Calculated properties

* In2WO6 (space group P42/mnm, no. 136), (001) biaxial strain, ε = +1%: PET-MAD-S 1.6 (machine-learned potential) mean atomic volume 12.5 Å³/atom
* LiCaAlF6 (space group P312): PW91 minimum optical phonon frequency ω_min at the Γ point (imaginary modes negative) 121.5 cm^-1